DFT results

With r2SCAN, we obtain for an O atom (bonded to 2 In and 1 Zn; 3.27 Å from the defect) at an O vacancy holding two H (charge 0; as two H on metals; the missing O was bonded to 2 In and 1 Ga; nearest metals In at 2.0 Å, Ga at 2.0 Å, In at 2.9 Å, Ga at 3.6 Å and Ga at 3.9 Å) in a-InGaZnO4 (remark: not checked against measurements; a learned potential made the glass; includes a lasting rearrangement of the glass; with the core hole its sign may differ) an O 1s binding energy shift without final-state effects, relative to the O average in the defect-free film of -0.37 eV and an initial-state chemical shift of the O 1s XPS binding energy from the same atom's defect-free value of 0.25 eV.